Simulation summary

(110) inverse Heusler Fe2NiGa surface, 8.0 Å film / N12 / E_vac − EF: 4.4 eV
Ca3Ni4In4, film with its surfaces parallel to the (001) planes, about 8 Å thick (on the ordered crystal's own axes) / LDA / E_vac − EF: 4.0 eV
NbSn2PtS8 [P2/m], two-dimensional crystal, 1 layer / r2SCAN+D3(BJ)+SOC (remark: doubtful) / E_vac − EF: 5.7 eV
(101) W3Cr2 surface [P4/mmm], 11.9 Å film / PBEsol / E_vac − EF: 4.3 eV
(10-10) RhAl2 surface [P-62m], 6.1 Å film / r2SCAN / E_vac − EF: 4.6 eV
Nb7Ru [I4/mmm], (100) surface, 9.1 Å film / PBEsol / E_vac − EF: 4.5 eV
IrO2, (100) film, about 9 Å thick, with Se for the outermost O / LDA / E_vac − EF: 5.3 eV
(100) SrMg2Ag4 surface [I4/mmm], 10.7 Å film / HISS / E_vac − EF: 3.8 eV
CoNi5 [Cmmm], (100) surface, 10.4 Å film / PBEsol / E_vac − EF: 5.0 eV
(10-10) K5CuSb2 surface [R-3m], 8.5 Å film / PBEsol / E_vac − EF: 2.5 eV
FeSb2 [Pnnm], (010) surface, 16.1 Å film / LDA (remark: doubtful) / E_vac − EF: 4.8 eV
(110) V2AuS4 surface [Imm2], 9.2 Å film / r2SCAN+SOC / E_vac − EF: 4.8 eV
Ca5Au2 [C2/c], (001) surface, 7.6 Å film / HSE12s / E_vac − EF: 2.8 eV
(100) Pd5In2Ge surface [Pbam], 11.2 Å film / rev-vdW-DF2 / E_vac − EF: 4.6 eV
(010) CrIr5 surface [Cmmm], 5.7 Å film / r2SCAN (remark: doubtful) / E_vac − EF: 5.2 eV
(110) epsilon-dititanium nitride surface [P4_2/mnm], 6.9 Å film / r2SCAN / E_vac − EF: 3.6 eV